Simulation summary

gaseous Zr(SiMe3)(OMe)3⁻, doublet, anion of: trimethoxo(trimethylsilyl)zirconium
functional: ωB97X-D3(BJ)
remark: the ion is at best metastable
distance between Zr and Si: 2.753 Å
smallest zirconium–oxygen internuclear separation (central atom to ligand): 2.000 Å
max. central atom-ligand distance d(Zr-O): 2.010 Å
smallest O–Zr–O bond angle: 105 degrees
θ_max(O–Zr–O): 139 degrees
narrowest O–Zr–Si angle: 89 degrees